Computed values

ZnAl4As4S in R3m, rhombohedral, on the lattice of ZnGa4As4S by r2SCAN (remark: without LO-TO splitting) => highest phonon wavenumber at q = 0 (without LO–TO splitting) 453 cm⁻¹
Na2PbCdCl6 (sodium lead cadmium chloride) in R3, rhombohedral, +1.5% uniaxial strain along [1-100] by r2SCAN (remark: without LO-TO splitting) => highest phonon wavenumber at q = 0 (without LO–TO splitting) 246 cm⁻¹
AlB2N3 in Cmc21, orthorhombic by PBEsol (remark: without LO-TO splitting) => highest phonon wavenumber at q = 0 (without LO–TO splitting) 1109 cm⁻¹
Na2SrMgBi2 in P-4m2 by PBE0 (remark: without LO-TO splitting) => highest phonon wavenumber at q = 0 (without LO–TO splitting) 187 cm⁻¹
Ga3AlSb3N in Pmm2, orthorhombic by r2SCAN (remark: without LO-TO splitting) => highest phonon wavenumber at q = 0 (without LO–TO splitting) 498 cm⁻¹
AuAlSe2 in P42/m by PBEsol (remark: without LO-TO splitting) => highest phonon wavenumber at q = 0 (without LO–TO splitting) 419 cm⁻¹
In4NP3 in R3m, rhombohedral, +1% biaxial strain in the (0001) plane by r2SCAN (remark: without LO-TO splitting) => highest phonon wavenumber at q = 0 (without LO–TO splitting) 503 cm⁻¹
Ta2O5 in Cmmm, +5.4% shear strain between [100] and [010] by PBEsol (remark: without LO-TO splitting) => highest phonon wavenumber at q = 0 (without LO–TO splitting) 849 cm⁻¹
intermetallic Ti3Cr2 in R-3m, rhombohedral by SevenNet-0 (machine-learned potential) (remark: doubtful: it relaxed to a cell whose proportions differ from the given one's by over 8%; without LO-TO splitting) => highest phonon wavenumber at q = 0 (without LO–TO splitting) 249 cm⁻¹
Rb2GaF5 in P4/mmm, on the lattice of K2GaF5 by PBEsol (remark: without LO-TO splitting) => highest phonon wavenumber at q = 0 (without LO–TO splitting) 519 cm⁻¹
Ni2Si3 (nickel silicide) in P63/mmc, hexagonal, on the lattice of Pt2Si3 by PBEsol (remark: without LO-TO splitting) => highest phonon wavenumber at q = 0 (without LO–TO splitting) 259 cm⁻¹
Ca2Al2Se5 (calcium aluminum selenide) in P-3m1, trigonal by r2SCAN+D3(BJ) (remark: without LO-TO splitting) => highest phonon wavenumber at q = 0 (without LO–TO splitting) 475 cm⁻¹